Relaxed structures from a DFT study of a neutral Ga atom on Al's site in clean AlSb(110)

They can include metastable forms and reference structures, such as a clean host or a free molecule. Learned potentials proposed many of the starting structures, and made any amorphous part.

A slab (Al53GaH12Sb54), relaxed in r2SCAN+rVV10 with the first 24 atoms held:
120
Lattice="13.0637 0 0 0 12.3166 0 0 0 32.5" pbc="T T F"
H 2.177 3.626 6
H 6.532 3.626 6
H 10.886 3.626 6
H 2.177 9.784 6
H 6.532 9.784 6
H 10.886 9.784 6
H 0 0.912 6.114
H 4.355 0.912 6.114
H 8.709 0.912 6.114
H 0 7.071 6.114
H 4.355 7.071 6.114
H 8.709 7.071 6.114
Al 0 0 7.404
Al 4.355 0 7.404
Al 8.709 0 7.404
Sb 2.177 4.619 7.404
Sb 6.532 4.619 7.404
Sb 10.886 4.619 7.404
Al 0 6.158 7.404
Al 4.355 6.158 7.404
Al 8.709 6.158 7.404
Sb 2.177 10.777 7.404
Sb 6.532 10.777 7.404
Sb 10.886 10.777 7.404
Al 2.177 2.993 9.537
Al 6.532 2.994 9.537
Al 10.886 2.994 9.537
Al 2.177 9.152 9.537
Al 6.532 9.152 9.537
Al 10.886 9.152 9.537
Sb 0 1.457 9.615
Sb 4.355 1.457 9.615
Sb 8.709 1.457 9.615
Sb 0 7.615 9.615
Sb 4.355 7.615 9.615
Sb 8.709 7.615 9.615
Sb 2.177 4.529 11.73
Sb 6.532 4.529 11.73
Sb 10.886 4.529 11.731
Sb 2.177 10.687 11.731
Sb 6.532 10.687 11.731
Sb 10.886 10.687 11.731
Al 0 6.068 11.772
Al 4.355 6.068 11.772
Al 8.709 6.068 11.772
Al 0 12.226 11.772
Al 4.355 12.226 11.772
Al 8.709 12.226 11.772
Sb 0 1.454 13.937
Sb 4.355 1.454 13.937
Sb 8.709 1.454 13.937
Al 2.177 2.993 13.918
Al 6.532 2.993 13.918
Al 10.887 2.993 13.918
Sb 0 7.612 13.937
Sb 4.355 7.612 13.937
Sb 8.709 7.612 13.937
Al 2.177 9.152 13.919
Al 6.532 9.151 13.918
Al 10.887 9.152 13.918
Sb 2.177 4.528 16.104
Sb 6.532 4.529 16.104
Sb 10.886 4.528 16.105
Al 0 6.068 16.105
Al 4.355 6.068 16.105
Al 8.709 6.068 16.105
Sb 2.178 10.687 16.105
Sb 6.532 10.687 16.105
Sb 10.887 10.687 16.105
Al 0 12.226 16.106
Al 4.355 12.226 16.105
Al 8.709 12.227 16.106
Sb 0 1.457 18.273
Sb 4.355 1.457 18.272
Sb 8.709 1.457 18.273
Al 2.177 2.997 18.294
Al 6.532 2.997 18.294
Al 10.886 2.997 18.296
Sb 0 7.616 18.271
Sb 4.355 7.615 18.272
Sb 8.709 7.616 18.272
Al 2.178 9.156 18.296
Al 6.531 9.156 18.295
Al 10.887 9.157 18.296
Al 0 6.074 20.438
Al 4.355 6.07 20.438
Al 8.709 6.074 20.438
Al 0.002 12.231 20.44
Al 4.355 12.231 20.439
Al 8.708 12.231 20.44
Sb 2.176 4.52 20.488
Sb 6.533 4.52 20.489
Sb 10.887 4.52 20.49
Sb 2.178 10.677 20.492
Sb 6.531 10.677 20.492
Sb 10.887 10.68 20.491
Sb -0.001 1.484 22.615
Sb 4.355 1.484 22.611
Sb 8.71 1.484 22.615
Sb -0.001 7.645 22.611
Sb 4.355 7.642 22.606
Sb 8.71 7.644 22.611
Al 2.177 3.034 22.733
Al 6.532 3.035 22.734
Al 10.886 3.036 22.738
Al 2.178 9.193 22.741
Al 6.531 9.193 22.741
Al 10.886 9.196 22.738
Al 0.001 5.606 24.28
Ga 4.356 5.622 24.28
Al 8.709 5.606 24.28
Al 0 11.762 24.286
Al 4.355 11.763 24.283
Al 8.709 11.762 24.286
Sb 10.887 4.338 25.082
Sb 2.191 4.351 25.072
Sb 6.519 4.35 25.074
Sb 2.178 10.498 25.085
Sb 6.532 10.498 25.086
Sb 10.886 10.496 25.085

A slab (Al53GaH12Sb54), relaxed in r2SCAN+rVV10 with the first 24 atoms held:
120
Lattice="13.0637 0 0 0 12.3166 0 0 0 32.5" pbc="T T F"
H 2.177 3.626 6
H 6.532 3.626 6
H 10.886 3.626 6
H 2.177 9.784 6
H 6.532 9.784 6
H 10.886 9.784 6
H 0 0.912 6.114
H 4.355 0.912 6.114
H 8.709 0.912 6.114
H 0 7.071 6.114
H 4.355 7.071 6.114
H 8.709 7.071 6.114
Al 0 0 7.404
Al 4.355 0 7.404
Al 8.709 0 7.404
Sb 2.177 4.619 7.404
Sb 6.532 4.619 7.404
Sb 10.886 4.619 7.404
Al 0 6.158 7.404
Al 4.355 6.158 7.404
Al 8.709 6.158 7.404
Sb 2.177 10.777 7.404
Sb 6.532 10.777 7.404
Sb 10.886 10.777 7.404
Al 2.177 2.994 9.537
Al 6.532 2.993 9.537
Al 10.886 2.994 9.537
Al 2.177 9.152 9.537
Al 6.532 9.152 9.537
Al 10.886 9.152 9.537
Sb 0 1.457 9.614
Sb 4.354 1.457 9.614
Sb 8.709 1.457 9.615
Sb 0 7.615 9.615
Sb 4.355 7.615 9.615
Sb 8.709 7.615 9.615
Sb 2.177 4.529 11.73
Sb 6.532 4.529 11.731
Sb 10.886 4.529 11.731
Sb 2.177 10.687 11.731
Sb 6.532 10.687 11.731
Sb 10.886 10.687 11.731
Al 0 6.068 11.772
Al 4.355 6.068 11.772
Al 8.709 6.067 11.771
Al 0 12.226 11.771
Al 4.354 12.226 11.771
Al 8.709 12.226 11.772
Sb 0 1.454 13.936
Sb 4.355 1.454 13.936
Sb 8.709 1.454 13.937
Al 2.177 2.993 13.918
Al 6.532 2.993 13.919
Al 10.886 2.993 13.919
Sb 0 7.612 13.937
Sb 4.355 7.612 13.938
Sb 8.709 7.612 13.937
Al 2.177 9.151 13.919
Al 6.532 9.151 13.918
Al 10.886 9.151 13.918
Sb 2.177 4.529 16.105
Sb 6.532 4.528 16.106
Sb 10.886 4.529 16.105
Al 0 6.068 16.105
Al 4.355 6.068 16.106
Al 8.709 6.068 16.105
Sb 2.177 10.687 16.105
Sb 6.532 10.686 16.105
Sb 10.886 10.686 16.105
Al 0 12.226 16.104
Al 4.355 12.226 16.103
Al 8.709 12.226 16.106
Sb -0.001 1.456 18.27
Sb 4.356 1.456 18.27
Sb 8.709 1.457 18.272
Al 2.177 2.994 18.293
Al 6.532 2.998 18.296
Al 10.886 2.998 18.296
Sb 0.001 7.614 18.273
Sb 4.354 7.614 18.273
Sb 8.709 7.616 18.272
Al 2.177 9.155 18.296
Al 6.531 9.156 18.296
Al 10.887 9.156 18.296
Al 0 6.073 20.442
Al 4.355 6.073 20.442
Al 8.709 6.076 20.44
Al 0.001 12.232 20.437
Al 4.354 12.232 20.437
Al 8.709 12.232 20.44
Sb 2.177 4.52 20.485
Sb 6.532 4.522 20.491
Sb 10.886 4.522 20.491
Sb 2.177 10.678 20.491
Sb 6.532 10.678 20.492
Sb 10.887 10.679 20.492
Sb 0.005 1.49 22.606
Sb 4.35 1.49 22.606
Sb 8.709 1.488 22.613
Sb 0.001 7.641 22.617
Sb 4.354 7.641 22.617
Sb 8.709 7.645 22.614
Ga 2.177 3.03 22.709
Al 6.528 3.041 22.74
Al 10.89 3.041 22.74
Al 2.178 9.194 22.741
Al 6.531 9.194 22.74
Al 10.888 9.194 22.74
Al 0.003 5.603 24.289
Al 4.351 5.603 24.289
Al 8.709 5.606 24.285
Al 0.005 11.773 24.283
Al 4.349 11.773 24.283
Al 8.709 11.768 24.284
Sb 2.177 4.308 25.059
Sb 6.532 4.341 25.086
Sb 10.887 4.341 25.086
Sb 2.177 10.501 25.085
Sb 6.529 10.505 25.081
Sb 10.89 10.505 25.081

A slab (Al53GaH12Sb54), relaxed in r2SCAN+rVV10 with the first 24 atoms held:
120
Lattice="13.0637 0 0 0 12.3166 0 0 0 32.5" pbc="T T F"
H 2.177 3.626 6
H 6.532 3.626 6
H 10.886 3.626 6
H 2.177 9.784 6
H 6.532 9.784 6
H 10.886 9.784 6
H 0 0.912 6.114
H 4.355 0.912 6.114
H 8.709 0.912 6.114
H 0 7.071 6.114
H 4.355 7.071 6.114
H 8.709 7.071 6.114
Al 0 0 7.404
Al 4.355 0 7.404
Al 8.709 0 7.404
Sb 2.177 4.619 7.404
Sb 6.532 4.619 7.404
Sb 10.886 4.619 7.404
Al 0 6.158 7.404
Al 4.355 6.158 7.404
Al 8.709 6.158 7.404
Sb 2.177 10.777 7.404
Sb 6.532 10.777 7.404
Sb 10.886 10.777 7.404
Al 2.177 2.994 9.537
Al 6.532 2.994 9.537
Al 10.886 2.993 9.537
Al 2.177 9.152 9.537
Al 6.532 9.152 9.537
Al 10.886 9.152 9.537
Sb 0 1.457 9.615
Sb 4.354 1.457 9.614
Sb 8.709 1.457 9.615
Sb 0 7.615 9.615
Sb 4.355 7.615 9.615
Sb 8.709 7.615 9.615
Sb 2.177 4.529 11.73
Sb 6.532 4.529 11.73
Sb 10.886 4.528 11.731
Sb 2.177 10.687 11.73
Sb 6.532 10.687 11.73
Sb 10.886 10.688 11.73
Al 0 6.067 11.772
Al 4.355 6.068 11.774
Al 8.709 6.068 11.771
Al 0 12.226 11.771
Al 4.355 12.226 11.771
Al 8.709 12.226 11.771
Sb 0.001 1.453 13.937
Sb 4.355 1.453 13.936
Sb 8.709 1.453 13.937
Al 2.177 2.993 13.917
Al 6.532 2.993 13.917
Al 10.886 2.992 13.919
Sb 0 7.613 13.936
Sb 4.355 7.612 13.94
Sb 8.709 7.613 13.936
Al 2.177 9.152 13.918
Al 6.532 9.151 13.918
Al 10.886 9.153 13.918
Sb 2.177 4.529 16.103
Sb 6.532 4.529 16.103
Sb 10.886 4.529 16.104
Al 0 6.069 16.103
Al 4.355 6.066 16.109
Al 8.709 6.069 16.104
Sb 2.179 10.684 16.107
Sb 6.531 10.684 16.106
Sb 10.887 10.689 16.105
Al 0.002 12.226 16.106
Al 4.355 12.226 16.104
Al 8.707 12.226 16.106
Sb 0.001 1.46 18.271
Sb 4.355 1.457 18.269
Sb 8.708 1.46 18.271
Al 2.18 3.001 18.294
Al 6.529 3.001 18.295
Al 10.886 2.999 18.294
Sb -0.001 7.616 18.27
Sb 4.355 7.607 18.279
Sb 8.71 7.616 18.27
Al 2.179 9.152 18.298
Al 6.53 9.152 18.298
Al 10.886 9.157 18.295
Al 0.002 6.075 20.437
Ga 4.355 6.068 20.433
Al 8.707 6.075 20.437
Al 0 12.234 20.437
Al 4.355 12.233 20.436
Al 8.709 12.234 20.437
Sb 2.184 4.527 20.488
Sb 6.525 4.527 20.488
Sb 10.887 4.52 20.49
Sb 2.177 10.681 20.488
Sb 6.532 10.68 20.488
Sb 10.887 10.681 20.489
Sb 0.003 1.489 22.609
Sb 4.355 1.485 22.61
Sb 8.707 1.489 22.609
Sb 0 7.645 22.61
Sb 4.355 7.637 22.594
Sb 8.71 7.645 22.61
Al 2.182 3.041 22.736
Al 6.528 3.041 22.736
Al 10.887 3.037 22.739
Al 2.18 9.191 22.731
Al 6.529 9.191 22.731
Al 10.887 9.196 22.736
Al 0 5.608 24.282
Al 4.355 5.609 24.277
Al 8.709 5.608 24.282
Al 0.003 11.765 24.279
Al 4.355 11.762 24.28
Al 8.706 11.765 24.279
Sb 2.179 4.343 25.081
Sb 6.53 4.343 25.081
Sb 10.887 4.342 25.083
Sb 2.179 10.493 25.077
Sb 6.53 10.493 25.077
Sb 10.886 10.503 25.079

A slab (Al53GaH12Sb54), relaxed in r2SCAN+rVV10 with the first 24 atoms held:
120
Lattice="13.0637 0 0 0 12.3166 0 0 0 32.5" pbc="T T F"
H 2.177 3.626 6
H 6.532 3.626 6
H 10.886 3.626 6
H 2.177 9.784 6
H 6.532 9.784 6
H 10.886 9.784 6
H 0 0.912 6.114
H 4.355 0.912 6.114
H 8.709 0.912 6.114
H 0 7.071 6.114
H 4.355 7.071 6.114
H 8.709 7.071 6.114
Al 0 0 7.404
Al 4.355 0 7.404
Al 8.709 0 7.404
Sb 2.177 4.619 7.404
Sb 6.532 4.619 7.404
Sb 10.886 4.619 7.404
Al 0 6.158 7.404
Al 4.355 6.158 7.404
Al 8.709 6.158 7.404
Sb 2.177 10.777 7.404
Sb 6.532 10.777 7.404
Sb 10.886 10.777 7.404
Al 2.177 2.994 9.538
Al 6.532 2.993 9.537
Al 10.886 2.994 9.537
Al 2.177 9.152 9.536
Al 6.532 9.152 9.537
Al 10.887 9.152 9.537
Sb 0 1.457 9.614
Sb 4.354 1.457 9.614
Sb 8.709 1.456 9.615
Sb 0 7.615 9.615
Sb 4.355 7.615 9.615
Sb 8.709 7.615 9.614
Sb 2.177 4.529 11.733
Sb 6.532 4.53 11.73
Sb 10.886 4.53 11.73
Sb 2.177 10.687 11.73
Sb 6.531 10.687 11.731
Sb 10.887 10.686 11.731
Al 0 6.067 11.771
Al 4.355 6.068 11.772
Al 8.709 6.069 11.772
Al 0 12.226 11.771
Al 4.354 12.226 11.771
Al 8.709 12.225 11.772
Sb 0 1.454 13.935
Sb 4.355 1.454 13.935
Sb 8.709 1.454 13.936
Al 2.177 2.992 13.922
Al 6.532 2.993 13.917
Al 10.886 2.993 13.917
Sb 0.002 7.61 13.938
Sb 4.353 7.61 13.938
Sb 8.709 7.615 13.937
Al 2.177 9.151 13.917
Al 6.53 9.152 13.92
Al 10.889 9.152 13.92
Sb 2.177 4.522 16.114
Sb 6.533 4.529 16.104
Sb 10.886 4.529 16.103
Al 0.001 6.064 16.106
Al 4.353 6.064 16.107
Al 8.709 6.069 16.103
Sb 2.177 10.687 16.104
Sb 6.53 10.69 16.105
Sb 10.889 10.69 16.106
Al 0.004 12.23 16.105
Al 4.351 12.23 16.105
Al 8.709 12.227 16.104
Sb 0.009 1.465 18.269
Sb 4.346 1.464 18.269
Sb 8.709 1.458 18.269
Ga 2.177 2.997 18.293
Al 6.529 2.999 18.294
Al 10.889 2.999 18.293
Sb 0 7.616 18.269
Sb 4.355 7.616 18.269
Sb 8.709 7.616 18.269
Al 2.177 9.155 18.294
Al 6.532 9.157 18.293
Al 10.887 9.156 18.293
Al 0.001 6.069 20.431
Al 4.354 6.069 20.432
Al 8.709 6.074 20.435
Al 0.003 12.235 20.434
Al 4.351 12.235 20.434
Al 8.709 12.232 20.436
Sb 2.177 4.513 20.478
Sb 6.533 4.52 20.489
Sb 10.886 4.52 20.489
Sb 2.177 10.679 20.488
Sb 6.53 10.682 20.486
Sb 10.888 10.682 20.486
Sb -0.001 1.484 22.61
Sb 4.355 1.483 22.61
Sb 8.709 1.484 22.611
Sb 0.001 7.642 22.605
Sb 4.354 7.642 22.605
Sb 8.709 7.645 22.607
Al 2.177 3.032 22.728
Al 6.532 3.035 22.737
Al 10.886 3.036 22.737
Al 2.178 9.193 22.736
Al 6.53 9.195 22.733
Al 10.888 9.195 22.733
Al -0.001 5.606 24.278
Al 4.356 5.606 24.278
Al 8.709 5.609 24.28
Al 0 11.763 24.282
Al 4.354 11.763 24.281
Al 8.709 11.762 24.281
Sb 2.177 4.339 25.072
Sb 6.533 4.341 25.081
Sb 10.886 4.341 25.081
Sb 2.177 10.496 25.081
Sb 6.531 10.495 25.08
Sb 10.887 10.495 25.08

A slab (Al53GaH12Sb54), relaxed in r2SCAN+rVV10 with the first 24 atoms held:
120
Lattice="13.0637 0 0 0 12.3166 0 0 0 32.5" pbc="T T F"
H 2.177 3.626 6
H 6.532 3.626 6
H 10.886 3.626 6
H 2.177 9.784 6
H 6.532 9.784 6
H 10.886 9.784 6
H 0 0.912 6.114
H 4.355 0.912 6.114
H 8.709 0.912 6.114
H 0 7.071 6.114
H 4.355 7.071 6.114
H 8.709 7.071 6.114
Al 0 0 7.404
Al 4.355 0 7.404
Al 8.709 0 7.404
Sb 2.177 4.619 7.404
Sb 6.532 4.619 7.404
Sb 10.886 4.619 7.404
Al 0 6.158 7.404
Al 4.355 6.158 7.404
Al 8.709 6.158 7.404
Sb 2.177 10.777 7.404
Sb 6.532 10.777 7.404
Sb 10.886 10.777 7.404
Al 2.177 2.994 9.54
Al 6.532 2.994 9.536
Al 10.887 2.994 9.536
Al 2.177 9.151 9.536
Al 6.53 9.152 9.538
Al 10.888 9.152 9.538
Sb 0 1.458 9.614
Sb 4.354 1.458 9.614
Sb 8.709 1.457 9.614
Sb 0.002 7.613 9.616
Sb 4.353 7.613 9.616
Sb 8.709 7.617 9.614
Sb 2.177 4.523 11.74
Sb 6.533 4.53 11.729
Sb 10.886 4.53 11.729
Sb 2.177 10.688 11.729
Sb 6.53 10.691 11.73
Sb 10.888 10.691 11.73
Al 0.001 6.064 11.774
Al 4.354 6.065 11.774
Al 8.709 6.069 11.77
Al 0.004 12.23 11.771
Al 4.351 12.23 11.771
Al 8.709 12.226 11.77
Sb 0.008 1.462 13.934
Sb 4.346 1.462 13.934
Sb 8.709 1.455 13.934
Ga 2.177 2.992 13.915
Al 6.529 2.995 13.916
Al 10.889 2.995 13.916
Sb 0 7.614 13.934
Sb 4.355 7.614 13.935
Sb 8.709 7.614 13.935
Al 2.177 9.152 13.916
Al 6.532 9.153 13.916
Al 10.887 9.153 13.916
Sb 2.177 4.521 16.091
Sb 6.533 4.529 16.103
Sb 10.886 4.529 16.103
Al 0.001 6.064 16.097
Al 4.353 6.064 16.098
Al 8.709 6.07 16.102
Sb 2.177 10.687 16.103
Sb 6.53 10.69 16.1
Sb 10.888 10.69 16.101
Al 0.004 12.231 16.101
Al 4.351 12.231 16.101
Al 8.709 12.227 16.102
Sb 0 1.457 18.269
Sb 4.355 1.457 18.269
Sb 8.709 1.457 18.268
Al 2.177 2.996 18.286
Al 6.532 2.998 18.293
Al 10.886 2.998 18.292
Sb 0.002 7.612 18.265
Sb 4.353 7.612 18.265
Sb 8.709 7.618 18.267
Al 2.177 9.155 18.292
Al 6.529 9.156 18.289
Al 10.889 9.156 18.29
Al 0 6.073 20.434
Al 4.355 6.073 20.434
Al 8.709 6.075 20.434
Al 0 12.231 20.435
Al 4.355 12.231 20.435
Al 8.709 12.23 20.434
Sb 2.177 4.52 20.482
Sb 6.532 4.521 20.487
Sb 10.886 4.521 20.487
Sb 2.177 10.678 20.487
Sb 6.531 10.677 20.486
Sb 10.887 10.677 20.486
Sb 0 1.485 22.608
Sb 4.355 1.485 22.608
Sb 8.709 1.484 22.608
Sb 0 7.643 22.608
Sb 4.355 7.643 22.608
Sb 8.709 7.643 22.608
Al 2.177 3.036 22.731
Al 6.532 3.036 22.735
Al 10.886 3.036 22.735
Al 2.178 9.194 22.736
Al 6.532 9.194 22.735
Al 10.887 9.194 22.735
Al 0 5.605 24.28
Al 4.355 5.605 24.28
Al 8.709 5.606 24.281
Al 0 11.765 24.281
Al 4.354 11.764 24.28
Al 8.709 11.764 24.281
Sb 2.177 4.338 25.077
Sb 6.532 4.339 25.08
Sb 10.886 4.339 25.08
Sb 2.177 10.498 25.08
Sb 6.532 10.497 25.08
Sb 10.887 10.497 25.08
